compound & space group & method & remark & formation energy from the elements [eV atom⁻¹] & observed \\
\hline
NbO & I-4m2 & HSE06 hybrid DFT & doubtful: it includes the strain energy of another functional's geometry & -1.5 & NbO (Pm-3m): formation enthalpy = -97.2 kcal/mol, or -2.11 eV/atom \\